1. reaction MoH(cyclo[CCHCHCHCH])(CO)3* → MoH(CO)3* + cyclo[CCHCHCHCH]* on Mo(110): rev-vdW-DF2 (remark: the barrier may be far too high, as the path may not begin at the reactant's lowest pose) Mo-C bond length in the transition state (breaking bond) 2.93 Å, imaginary frequency of the transition state (magnitude, rigid slab) 63 cm^-1, transition-state net Bader charge of the adsorbate -2.87 e, ZPVE correction to the forward barrier height -0.02 eV